- H-precovered Ru(0001) (11.8 H per nm²) with adsorbed RuF5, A = 1.02 nm²: r2SCAN+rVV10//rev-vdW-DF2 (remark: the same calculation in rev-vdW-DF2 missed its lab check on clean surfaces) binding energy to the surface (negative if bound) -3.42 eV, change in adsorption energy relative to the clean surface (positive = weaker binding) 1.49 eV
- octafluorocyclobutane adsorbed on bare Al(111), non-dissociative adsorption, θ = 0.91 nm⁻²: r2SCAN+rVV10 (remark: this method missed its lab check) ΔE_ads (negative means binding) -0.29 eV
- the reaction tmm* → CH2C(CH)CH2* + H* on Al-terminated Ni2Al3(10-11), tmm: trimethylenemethane: r2SCAN+rVV10//rev-vdW-DF2 (remark: the same calculation in rev-vdW-DF2 missed its lab check) forward activation barrier from the adsorbed reactant 2.02 eV
- amorphous InGaO_x (In/Ga = 1/1), In atom (with a share of the trapped electrons; neighbours O at 2.14, 2.23 and 2.24 Å; nearest metal In at 2.93 Å; 2.0 Å from the defect) at an O vacancy with one H 3.7 Å away (charge -1; as H on metal; the missing O was bonded to 1 In and 2 Ga; the metals nearest to the vacant site are In at 1.5 Å, In at 2.0 Å, In at 2.4 Å, In at 3.3 Å and Ga at 3.3 Å): r²SCAN (remark: a learned potential made the glass; it may ionize in a larger cell; metals trap two of the electrons, and in HSE06 such forms are almost never as stable as charge +1) s-electron gain inside the atomic sphere vs. the same atom with no defect 0.22
- Mg/Nb-substituted CaTiO3 in the perovskite structure (1 Ti-site Mg and 2 Ti-site Nb per 8 f.u.), minimum-energy configuration among those sampled, fully optimized, P1 symmetry, a ≤ b ≤ c in pseudocubic notation: r2SCAN+rVV10 (remark: not checked against measurements; includes local shifts around the defects) average a-axis polar displacement of titanium atoms 0.021 Å, average polar shift of Ti in the b direction 0.009 Å, mean polar off-centring of titanium along the c axis 0.045 Å
- Si3H8 on the Ni-terminated (100) surface of δ-Ni2Si (axes b < a < c) bearing 2.9 PF3 species per nm², A = 1.05 nm²: RPBE//rev-vdW-DF2 (remark: the same calculation in rev-vdW-DF2 missed its lab check on clean surfaces; the layer rearranges into a higher form than its reference, and a lower one may exist; an adsorbate has partly split; it may split as it lands) binding energy to the surface (negative if bound) -1.20 eV, change in adsorption energy relative to the clean surface (positive = weaker binding) 1.02 eV
- CH3OH(a) → CH3O(a) + H(a) on Rh(211) precovered with 1.7 hexafluoroacetylacetonato ligands/nm², 1.78 nm² cell, hfac: hexafluoroacetylacetonate: RPBE//rev-vdW-DF2 (remark: the layer has a lower arrangement that the search missed; the search may have missed a lower arrangement of the layer; the clean surface's cell may differ in width) ΔΔE_TS (covered − clean, each vs. gas phase) 0.05 eV
- bare (100)-oriented MgO surface, ordered monolayer of the sulfonic acid C4H10O3S (R-SO3H → RSO3* + H*, R = butyl, H* on a surface anion): r2SCAN+rVV10 on rev-vdW-DF2 geometries (remark: this kind of calculation missed its lab check) surface coverage that minimizes the energy per molecule (out of 3.25, 3.79 and 4.55) 3.25 molecules/nm²
- tetragonal Ta (P42/mnm, No. 136), nickel diffusing interstitially: r²SCAN (remark: this method missed its lab check; a lower path may be missing) energy of the highest transition state relative to the substitutional impurity 2.78 eV
- amorphous InGaZnO4 with 6.9 OH/nm², band of the O-H stretch of hydrogen-bonded OH bonded to two Zn (one mode per cell) at the reacting site before the step O-AlCl2* + H2O → O-AlCl(OH)* + HCl (earlier: AlCl3 monomer binds at O-H and loses Cl as HCl), simulation cell of 1.2 nm²: GGA-PBEsol (remark: one small patch, and a learned potential made the glass) average length of the stretching bonds 0.988 Å
- interstitial H near the interface of SiO2 on relaxed Si0.25Ge0.75(001), 8.7 Å inside Si0.25Ge0.75 from interface 1, neighbours 1 Ge + 1 Si (charge +1) and 1 Si (charge -1): HSE06 (remark: one site in one model; shallow levels aren't counted; its depth differs with its charge) most stable defect charge state with the Fermi energy at the valence-band maximum of Si0.25Ge0.75 1 e, lowest-energy charge state with the Fermi level at the Si0.25Ge0.75 CBM -1 e
- tetragonal Al3Ru2 (I4/mmm, No. 139), vacancy-mediated migration of zinc, substitutional on the Ru site, paired with a Ru vacancy, chemical potentials limited by the elemental phases or spontaneous vacancy formation, competing compounds neglected: r²SCAN (remark: this method missed its lab check; an upper bound; diffusion in real samples may be far faster) Q with thermal equilibrium vacancies (Ru-rich limit) 5.60 eV, Q with thermal equilibrium vacancies (Al-rich limit) 3.69 eV
- bare Si0.5Ge0.5(100) in the p(2×2) buckled-dimer reconstruction, Al atom (bonded to 3 Cl, and to Ge of the surface) of intact adsorbed AlCl3, at a coverage of 0.82/nm²: HSE06 ΔSCF on r2SCAN+rVV10 geometries (remark: not checked against measurements; one random arrangement of the alloy) Al 2p3/2 XPS peak shift in binding energy, referenced to Al with 3 bonded Cl neighbours in AlCl3 vapour -3.28 eV
- Ni(CO)4 on Al/Ni-terminated NiAl(110) with 10.7 preadsorbed H atoms/nm², A = 0.94 nm²: RPBE//rev-vdW-DF2 (remark: the same calculation in rev-vdW-DF2 missed its lab check on clean surfaces; the layer rearranges into a higher form than its reference, and a lower one may exist) binding energy to the surface (negative if bound) 0.49 eV, change in adsorption energy relative to the clean surface (positive = weaker binding) 0.89 eV
- oxidative addition reaction MoBr4 + H2O → MoH(OH)Br4 in the gas phase: PBE0-D3(BJ)//ωB97X-D3(BJ) (remark: the same calculation in ωB97M-V missed its lab check on transition metals' reaction enthalpies; a species has a lower, rearranged form; the path may end in a higher isomer of the product) reaction enthalpy ΔHr (298 K) 107.0 kJ/mol
- second transition state in the aqueous cleavage of the Si-O bond of Si(CH3)2-O in the ring Si(CH3)2O(SiH2O) (a cluster model of a low-k organosilicate) by HF with H3O⁺, 3 further explicit waters, etchant at 1 mol/L, its parts already together, associative path; at this point: H transfer: B3LYP-D4/C-PCM Si(central)–O(leaving) bond length 1.822 Å, magnitude of the imaginary frequency ν‡ 467 cm^-1